Computed values

PBEsol run on As2 Ba1 Ge1 Sr1 in P2₁ finished: volume = 28.7 Å³/atom
r2SCAN run on SrPd2P4 in I4/mmm, (100) surface, 6.9 Å film finished: density of states within about 0.2 eV of the Fermi level = 0.153 states/eV per atom
HSE06 run on Hf2RhZn in P4/mmm, (110) surface, 11.6 Å film (remark: doubtful: it includes the strain energy of another functional's geometry) finished: surface energy = 1.75 J/m2
PBEsol run on Al5Sb3Te3 in Pmm2, neutral Sb vacancy (site 2 of 2), 44-atom cell finished: net spin moment of the cell = 0.996 μB, largest spin moment on one atom = 0.191 μB
HSEsol run on Mn3 Rh1, slab cut parallel to the (111) plane, about 8 Å thick, with Fe for the outermost Mn finished: calculated band gap = 0.00 eV
HSE06 run on Br3 Ce1 in P6₃/m, (0001) surface plane, 12.9 Å film finished: magnetic moment = 0.25 μB/atom
r²SCAN+rVV10 run on Mo3 Se8 Ti1 in Pmm2, P_{Se} (site 3 of 4), 1 in 16 finished: density of states within about 0.4 eV of the Fermi level = 0.426 states/eV per atom
AM05 run on Ge2 La1 Ru2 Sr1 in P4mm finished: density of states within about 0.4 eV of the Fermi level = 0.647 states/eV per atom
r²SCAN+D3(BJ) run on Cd2 Mg1 O3 in Cmc2₁, (1 0 0) surface plane, 15.8 Å film finished: surface energy = 1.20 J/m2
PET-MAD-S 1.6 (machine-learned potential) run on Au1 Ge4 La2 Pt1 in P1̄ finished: volume = 21.7 Å³/atom
PBEsol+D3(BJ)-ATM run on Np2Rh2In in P4/mbm finished: density of states within about 0.2 eV of the Fermi level = 2.644 states/eV per atom, spin polarisation near the Fermi level = 70.95 %, largest spin moment on one atom = 3.094 μB
PET-MAD-S 1.6 (machine-learned potential) run on Pt8 Sn1 in I4/mmm finished: volume = 15.8 Å³/atom
PBEsol run on VAlO3 in P21/m, (001) surface, 14.0 Å film (remark: not the ground state) finished: work function = 5.64 eV
r2SCAN run on Hf1 Mo2 N2 Ti1 in Pm, neutral Bᵢ, 24-atom cell, from the pure elements finished: formation energy = 0.59 eV
r²SCAN-L run on bcc V, Ti_{V}, 12.5% Ti finished: density of states within about 0.4 eV of the Fermi level = 1.771 states/eV per atom
PBEsol run on Ba2 Mn1 O6 Sr1 in Fm3̄m finished: formation energy = -2.22 eV/atom
PBEsol run on LuScPd2 in Immm finished: volume = 18.5 Å³/atom
mBEEF run on LiSc2NbO6 in R3, neutral Nb vacancy, 40-atom cell finished: calculated widest gap near the Fermi level = 2.745 eV, calculated gap between filled and empty levels = 0.788 eV
GAM run on Ga3 Pt1 Sr1 in Cmcm, (1 0 0) surface plane, 6.3 Å film finished: density of states within about 0.2 eV of the Fermi level = 0.435 states/eV per atom
PBEsol run on AgBiF4 in P4/mmm finished: static dielectric constant = 25.7
HSE06 run on SrRhCoAs2 in I-4m2, (100) surface, 7.8 Å film finished: calculated band gap = 0.00 eV
r²SCAN+rVV10 run on C1 Cr1 Mo1 N1 in P3m1, (112̄0) surface plane, 8.3 Å film finished: work function = 4.24 eV
SevenNet-0 (machine-learned potential) run on Co2 Ni1 Ta1 in I4̄m2, (1 0 0) surface plane, 9.0 Å film finished: surface energy = 2.10 J/m2
r2SCAN run on Cr1 In7 Ni8 in I4/mmm, close pair (remark: doubtful) finished: interaction energy of the pair (negative for attraction) = 0.198 eV
r2SCAN run on Ba1 Cu3 O4 in Cmmm, Rb_{Ba}, 1 in 4 finished: lattice constant a = 5.478 Å, lattice constant b = 10.95 Å, lattice constant c = 4.040 Å, mean distance from the doped site to its 8 nearest neighbours = 2.959 Å, change in volume per atom = 1.414 %
SevenNet-0 (machine-learned potential) run on Ti1 Zn6 Zr5 in Cmmm (remark: doubtful: it relaxed to a cell whose proportions differ from the given one's by over 8%) finished: lowest optical phonon at the zone centre (negative if imaginary) = 47.74 cm⁻¹
HSE06 run on Au1 In3 Mg12 in P4/mmm, neutral V_{Mg} (site 2 of 5), 32-atom cell, from the pure elements (remark: doubtful: it includes the strain energy of another functional's geometry) finished: formation energy = 0.74 eV
r²SCAN+D3(BJ) run on Au3 Cs1 Rb2 Sb2 in R3̄m (remark: doubtful) finished: electron effective mass = 0.37 m_e
HSE03 run on Cu4 Ir1 Ni1 in P4/mmm, (1 1 0) surface plane, 9.2 Å film finished: density of states within about 0.2 eV of the Fermi level = 0.710 states/eV per atom
r2SCAN run on YGeBi in Cmcm, neutral Bi vacancy, 30-atom cell finished: mean outward shift of the defect site's first shell of neighbours = -0.188 Å, largest shift of a host atom = 0.489 Å
r2SCAN run on Ag1 Ba8 Rh3 in R3̄m, neutral Ag_{Rh}, 24-atom cell, from the pure elements finished: formation energy = 0.11 eV
PBEsol+D3(BJ) run on Cu3 O5 Sr2 in Cmmm, In_{Cu} (site 1 of 2), 1 in 12 finished: density of states within about 0.4 eV of the Fermi level = 0.215 states/eV per atom